The reaction O-H* + Si(nPr)Cl3 → O-Si(nPr)Cl2* + HCl (Si(nPr)Cl3 = trichloro(propyl)silane) on amorphous Al2O3 with 7.2 OH per nm² (1.11 nm² cell) was studied in ωB97M-V//r2SCAN+rVV10 (remark: r2SCAN+rVV10 missed its lab check on barriers; a lower path may exist; an adduct forms first, over the path's highest saddle; one patch of a glass that a learned potential made; other bonds change too; the slab has a lower form), where its transition-state energy (relative to the separated reactants, after an earlier step) equals -0.82 eV.
Within optB88-vdW//r2SCAN+rVV10, the reaction O-H* + Si(OH)(OtBu)3 → O-Si(OH)(OtBu)2* + tBuOH (Si(OH)(OtBu)3 = tris(tert-butoxy)(hydroxy)silane) at a full inhibitor layer of (dimethylamino)trimethylsilane (bound by SiMe3(NMe2) + H* → SiC3H9* + C2H7N; 0.7 per nm²) on methylated amorphous SiO2 (a model of SiOCH), with 2.8 Si-CH3 and 1.4 OH per nm² (1.45 nm² cell) (remark: not checked against measurements; one patch of a glass that a learned potential made; the slab may have a lower form) is found to have an apparent barrier (transition state vs. separated reactants) of 0.75 eV, a barrier height measured from the adsorbed state of 2.02 eV, a change in transition-state energy due to the inhibitor (inhibited − uninhibited, most favorable site on each) of 0.99 eV, a final-state energy with products adsorbed, relative to reactants at infinite separation of -0.65 eV and a reaction energy from the separated reactants to the separated products of -0.18 eV.
Within r2SCAN+rVV10, the reaction Ru(tmm)(CO)3 → C7H5O3Ru* + H* (by C-H scission, on the surface's metal atoms; Ru(tmm)(CO)3 = tricarbonyl(trimethylenemethane)ruthenium) on Mo(110), with half a layer of O in threefold hollows (2×1) (1.12 nm² cell) (remark: this method missed its lab check on barriers; the saddle may be that of another motion) is found to have an apparent barrier (transition state vs. separated reactants) of 0.04 eV.
Within HSE06-D3(BJ)//r2SCAN+rVV10, the reaction [C4H10O3Si]H* + Hf(NMe2)4 → [C4H10O3Si]Hf(NMe2)3* + HNMe2 (Hf(NMe2)4 = tetrakis(dimethylamido)hafnium) at a full inhibitor layer of butyltrihydroxysilane (bound by Si(nBu)(OH)3 + OH* → SiC4H11O3* + H2O; 4.2 per nm²) on amorphous HfO2 with 6.7 OH per nm² (1.19 nm² cell) (remark: not checked against measurements; one patch of a glass that a learned potential made; the reference layer relaxed to a lower form) is found to have an apparent barrier (transition state vs. separated reactants) of -0.44 eV, a barrier height measured from the adsorbed state of 0.30 eV, a final-state energy with products adsorbed, relative to reactants at infinite separation of -1.10 eV and a reaction energy from the separated reactants to the separated products of -0.95 eV.